Computed values

Formula & Symmetry & Functional & Direct–fundamental bandgap difference ΔE_g (PBEsol-1/2) [eV] \\
\hline
monoclinic hexaindium heptasulfide & P2_1/m, monoclinic & PBEsol-1/2 & 0.07 \\